Formula	Symmetry	System	Method	Remark	Energy of formation [eV per atom]
Ga3InTe2Se2	Cm	freestanding sheet, 1 monolayer	r²SCAN	doubtful: it includes the strain energy of another functional's geometry	-0.49
cabriite (SnCuPd2)	-	-	r²SCAN	-	-0.33
BiTe2	C2/m	-	rVV10	-	-0.12
Co3Rh2	R-3m	-	SevenNet-l3i5 (machine-learned potential)	-	0.08
Li2BaSiSTe3	Cm	-	PET-OMat-S (machine-learned potential)	-	-1.00
NbTa2CN2	P3m1	-	r2SCAN+SOC	doubtful: it includes the strain energy of another functional's geometry	-1.01
Ag2HPO4	P3112	-	r²SCAN	-	-1.36
Ag4Pd4Mg	I4/mmm	-	BEEF-vdW	-	-0.20
Ti4Hf4C5	R3m	-	PET-MAD-S 1.6 (machine-learned potential)	-	-0.87
Al5GaMn4	C2/m	-	r2SCAN+rVV10	-	-0.24
Pb2Mg2Se3Te	P1	-	PBEsol	doubtful: it relaxed to a cell whose proportions differ from the given one's by over 8%	-0.76
Ca5Ag4Zn	P4/mmm	-	r2SCAN+rVV10	-	-0.25
SnVHf2Se8	P2/m	freestanding sheet, 1 monolayer	r2SCAN+D3(BJ)	not the ground state	-0.95
Cu4BaAs2	R-3m	-	PET-OMAD-S (machine-learned potential)	-	-0.34
Sn3Cd4GeAs8	C2	-	PBEsol	-	-0.08
Cu2NiPd	R-3m	-	HSE06	doubtful: it includes the strain energy of another functional's geometry	-0.06
V2HfP	Cmcm	-	PET-OMat-S (machine-learned potential)	-	-0.78
Sn5GaMg4	P4/mmm	-	MS-B86bl	doubtful: it includes the strain energy of another functional's geometry	-0.13
Sn2Te3	R-3m	-	rVV10	-	-0.20
NiCsC2N2Br	I4/mmm	-	LDA	doubtful: it includes the strain energy of another functional's geometry	-0.34
AlCuAg	P21/m	-	SOGGA	doubtful: it includes the strain energy of another functional's geometry	-0.12
SrCaZnS3	Cmcm	-	r²SCAN	-	-1.91
AgLiSc2Se4	Ima2	-	r²SCAN	-	-1.52
CoMnVSi	F-43m	-	vdW-DF	doubtful: it includes the strain energy of another functional's geometry	-0.30